First-principles data

| Crystal | Space group | Functional | Magnetic moment [μB/atom] |
|---|---|---|---|
| trigonal CoPtGa<sub>3</sub> intermetallic | P3m1 | r2SCAN meta-GGA | 0.00 |
| KMgCl3 | Pm-3m | r2SCAN+rVV10 | 0.00 |